| crystal | symmetry | system | theory | lowest principal plasma energy [eV] | reflectivity at 633 nm [%] | plasmonic quality factor −ε$_{1}$/ε$_{2}$ at 633 nm | CIELAB L* | a* | b* |
|---|---|---|---|---|---|---|---|---|---|
| Au$_{2}$Pd$_{4}$YCa | P4/mmm | wavelength: 633, thickness: 10 | DFT (r2SCAN) | 4.30 | 57 | 0.04 | 78 | 4 | 1 |